DFT results

La14InSn in P4/mmm, neutral In interstitial, 32-atom cell by r²SCAN -> largest shift of a host atom 1.345 Å
ordered LaHf0.5Zr0.5Pt in C2/c, neutral Ne interstitial, 24-atom supercell by r²SCAN -> largest shift of a host atom 0.227 Å
PbCd5Se6 (lead cadmium selenide) in R3, neutral Se self-interstitial, 24-atom supercell by HSE -> largest shift of a host atom 1.515 Å
Y-Zr-Ir compound YZrIr in P31m, neutral N interstitial, 27-atom supercell by r²SCAN -> largest shift of a host atom 0.264 Å
Mg6NiO8 (magnesium nickel oxide) in Fm-3m, neutral Mg self-interstitial, 30-atom supercell by r²SCAN -> largest shift of a host atom 0.248 Å
RbNiInCl6 in P312, neutral In interstitial, 27-atom cell by r²SCAN -> largest shift of a host atom 0.246 Å
AuSn3Sb (gold tin antimonide) in P1, neutral O interstitial, 30-atom supercell by GGA-PBEsol -> largest shift of a host atom 0.372 Å
CrRbC2O6 in R-3, neutral C self-interstitial, 40-atom supercell by r²SCAN -> largest shift of a host atom 1.494 Å
SnHfS2Te2 in Cm, neutral vacant Sn site (next to 4 S and 2 Te), 36-atom supercell by r²SCAN (remark: doubtful: a reported test of magnetic order or of stability may not show what is said of it) -> largest shift of a host atom 1.323 Å
HgBr2 in P-3m1, neutral Cu interstitial, 27-atom cell by r2SCAN+D3(BJ) -> largest shift of a host atom 1.100 Å
Si8CGe7 in Cm, neutral H interstitial, 32-atom supercell by GGA-PBEsol -> largest shift of a host atom 0.147 Å
ordered Ta0.5Nb0.5C in P31m, neutral Nb self-interstitial, 36-atom supercell by r²SCAN -> largest shift of a host atom 1.383 Å
Ag5Ge2O6 in P-31m, neutral Ag vacancy (10-fold site), 39-atom cell by r²SCAN -> largest shift of a host atom 0.230 Å
GeSi6C in Amm2, neutral vacant Si site (next to 1 C), 64-atom supercell by r²SCAN -> largest shift of a host atom 0.718 Å
YScN2 in R3m, neutral N interstitial, 48-atom cell by r²SCAN -> largest shift of a host atom 0.627 Å
La-Rh-Au compound La2Rh2Au in Cmmm, neutral vacant Au site, 25-atom supercell by r²SCAN -> largest shift of a host atom 0.265 Å